Computed values

Mg2ZrPt9 [#123], Zn incorporated on the Pt sublattice (Zn_Pt) (site 1 of 4), sublattice concentration 1/18; DFT-HSE06; substitution energy E_sub 0.22 eV